Within r²SCAN+SOC, Hf substituting for Zr (8-fold site) in Zr5Pb3 in P63/mcm (1 in 20) (remark: doubtful: it includes the strain energy of another functional's geometry) is found to have a substitution energy of 0.38 eV.
Within r²SCAN, a Sr-on-Ba substitution (SrBa) in BaRhCu2 in R3m, #160 (1 in 8) is found to have a substitution energy of -0.02 eV.
A La-on-Sr substitution (LaSr) in SrCa7 in Fm-3m, #225 (1 in 4) was studied in r²SCAN-L (remark: doubtful: it includes the strain energy of another functional's geometry), where its substitution energy equals 0.21 eV.
An In-on-Sn substitution (InSn) in YZnSn in P6_3/mmc, #194 (1 in 12) was studied in GGA-PBEsol (remark: doubtful), where its substitution energy equals 0.45 eV.
A Te-on-In substitution (TeIn) in InBi in P4/nmm, #129 (1 in 16) was studied in GGA-PBEsol (remark: doubtful: it relaxed to a cell whose proportions differ from the given one's by over 8%), where its substitution energy equals 0.67 eV.
Within HSE, a Ge-on-Al substitution (GeAl) in MgSc2Ru4Al in P4/mmm, #123 (1 in 4) is found to have a substitution energy of -0.03 eV.
A Bi-on-Sn substitution (BiSn) in SnSi2As4 in P-42m, #111 (1 in 4) was studied in HSE (remark: doubtful: it includes the strain energy of another functional's geometry), where its substitution energy equals 1.05 eV.
Within PET-OMat-S (machine-learned potential), Ag substituting for Au in CaMg2Au2 in P2/m (1 in 12) is found to have a substitution energy of 0.89 eV.
An As-on-Ge substitution (AsGe) (site 1 of 2) in Y8Ge5Sn in I-4, #82 (1 in 10) was studied in vdW-DF2, where its substitution energy equals -0.81 eV.
A S-on-N substitution (SN) (site 2 of 3) in SrZnC2N4 in P2_1/m, #11 (1 in 16) was studied in GGA-PBEsol, where its substitution energy equals 2.19 eV.
Within r²SCAN, a Cd-on-Ti substitution (CdTi) in 211 MAX phase Ti2AlC (1 in 16) is found to have a substitution energy of 3.82 eV.
Within GGA-PBEsol, B substituting for C (site 2 of 3) in Nb8C3N5 in Amm2 (1 in 6) is found to have a substitution energy of 1.32 eV.
A Rh-on-Sn substitution (RhSn) in ilmenite CdSnO3 in R-3, #148 (1 in 8) was studied in BLYP (remark: doubtful: it includes the strain energy of another functional's geometry), where its substitution energy equals 2.31 eV.
A Pb-on-In substitution (PbIn) (site 3 of 5) in In5N3P2 in Cm, #8 (1 in 15) was studied in PET-MAD-S 1.6 (machine-learned potential), where its substitution energy equals 1.32 eV.
Within SevenNet-0 (machine-learned potential), a Co-on-Zn substitution (CoZn) (site 2 of 5) in ZnS in Cm, #8 (1 in 15) is found to have a substitution energy of 1.61 eV.
A Ge-on-Sn substitution (GeSn) (6-fold site) in SrSn2Te3 in Pmc2_1, #26 (1 in 8) was studied in r²SCAN, where its substitution energy equals 0.50 eV.
Within rVV10, Te substituting for I in PoSbI in C2/m (1 in 12) is found to have a substitution energy of 1.48 eV.
Within HSE, Te substituting for Sb in In2Al2As3Sb in P3m1 (1 in 4) (remark: doubtful) is found to have a substitution energy of 0.46 eV.
Within BEEF-vdW, a Te-on-Se substitution (Te_Se) (site 2 of 7) in V2Pt2SSe7 in Pm, #6 (1 in 14) (remark: doubtful: it includes the strain energy of another functional's geometry) is found to have a substitution energy of 0.41 eV.
Within r²SCAN, a Ge-on-Ga substitution (GeGa) in Sr3Ga2P4 in C2/c, #15 (1 in 8) is found to have a substitution energy of 1.57 eV.
A Sb-on-Po substitution (SbPo) in La2PoH4 in R-3m, #166 (1 in 4) was studied in r²SCAN+D4 (remark: doubtful: it includes the strain energy of another functional's geometry), where its substitution energy equals 1.50 eV.
A Sn-on-Al substitution (SnAl) (5-fold site) in BaAuAl6 in P4/mmm, #123 (1 in 24) was studied in GGA-PBEsol, where its substitution energy equals -0.25 eV.
A Pt-on-Cu substitution (PtCu) (site 1 of 3) in AuCu6Sn5 in P-6m2, #187 (1 in 18) was studied in MS0 (remark: doubtful: it includes the strain energy of another functional's geometry), where its substitution energy equals -1.24 eV.
Within r²SCAN+rVV10, a S-on-P substitution (SP) (site 4 of 4) in B3P2Sb in P3m1, #156 (1 in 16) is found to have a substitution energy of 1.65 eV.